Calculated properties

* monoclinic C₁₆H₂₀S₂Si₂ (#14): r²SCAN+rVV10 stiffness matrix element C11 26.2 GPa, stiffness matrix element C12 9.9 GPa, stiffness matrix element C13 7.8 GPa, stiffness matrix element C22 13.5 GPa, stiffness matrix element C23 5.1 GPa, stiffness matrix element C33 14.5 GPa
* tetragonal GaGe₄V₂₀S₄₀ (#82): r²SCAN shifted to the HSE06 gap refractive index in the long-wavelength limit 3.46, ε_inf 12.0, index of refraction at 589 nm 3.35, double refraction at long wavelengths 0.094, double refraction for 589 nm light 0.021, absorption threshold for vertical transitions at α = 1 μm⁻¹ 1.09 eV